Crystal	Space group	System	Theory	Result
Nb3MoRu2 intermetallic	Cmmm	-	r2SCAN+SOC	electronic density of states near the Fermi level (within about 0.2 eV) 0.675 states/eV per atom
Cd3STe2	Imm2	-3% biaxial (001) strain at constant perpendicular cell length	DD-RSH-CAM	computed electronic band gap 1.76 eV